Sc3InAl2N6 (P2/m), neutral Al-on-Sc antisite (site 1 of 2), 24-atom cell | HSE06 hybrid DFT | calculated widest gap in the density of states around E_F 2.373 eV | calculated E_gap (HOMO-LUMO) 2.373 eV
IrRhIn2 (Fm-3m) | r2SCAN meta-GGA | near-Fermi-level density of states (DOS, window half-width ≈ 0.4 eV) 0.483 states/eV per atom
Zr4ZnO2 (P21/m), neutral Zn_i, 28-atom cell | r2SCAN+D3(BJ)-ATM | near-Fermi-level density of states (DOS, window half-width ≈ 0.4 eV) 0.490 states/eV per atom
Tl2PtCl5Br (I4mm), (100) surface, 6.9 Å film | HSE06 hybrid DFT | mean NN distance 2.553 angstrom | slab thickness between the outermost nuclei 6.601 angstrom | shortest interatomic distance 2.310 angstrom